{"formula": "Co3FeMoPt3", "sg": "Pmm2", "case": "2 + 2 superlattice", "xc": "DFT-PBE", "volumetric mass density [g/cc]": 14.14, "average nearest-neighbor distance ⟨dNN⟩ [Å]": 2.609, "lattice parameter a [Å]": 3.760, "cell parameter along the b axis [Å]": 3.779, "lattice parameter c [Å]": 15.11, "mean Fe–neighbor distance (12 nearest neighbors) [Å]": 2.665}